First-principles data

pyrite-type SnO$_2$ [Pa-3] by DFT-HSE06 -> ΔE$_f$ -1.57 eV atom⁻¹ [observed: SnO2 (rutile, P42/mnm): formation enthalpy -138.8 kcal/mol]
Y$_2$AgSe [Cmcm] by r²SCAN+rVV10 -> ΔE$_f$ -1.19 eV atom⁻¹
AgPdO$_2$ [P2/m] by DFT-r2SCAN -> ΔE$_f$ -0.45 eV atom⁻¹
Mg$_4$Ir$_2$B$_3$ [C2/m] by DFT-r2SCAN -> ΔE$_f$ -0.41 eV atom⁻¹
Ru5ZnSi4 [P4/mmm] by DFT-r2SCAN -> ΔE$_f$ -0.57 eV atom⁻¹
CsNbN$_2$ [Fd-3m] by DFT-r2SCAN -> ΔE$_f$ -1.00 eV atom⁻¹
pyrochlore Lu$_2$Ti$_2$O$_7$ by DFT-r2SCAN -> ΔE$_f$ -3.60 eV atom⁻¹
ScMnOs [Imma] by DFT-r2SCAN -> ΔE$_f$ -0.40 eV atom⁻¹
SiTeS [C2/m] by DFT-HSE06 -> ΔE$_f$ -0.42 eV atom⁻¹
Cu3AsSe4 [I-42m] by DFT-r2SCAN -> ΔE$_f$ -0.20 eV atom⁻¹ [observed: formation enthalpy -157.2 kJ/mol (298 K, EMF)]
CsCl-type YCd by DFT-r2SCAN -> ΔE$_f$ -0.40 eV atom⁻¹
Au$_2$BiSb$_3$ [R-3] by DFT-r2SCAN -> ΔE$_f$ -0.04 eV atom⁻¹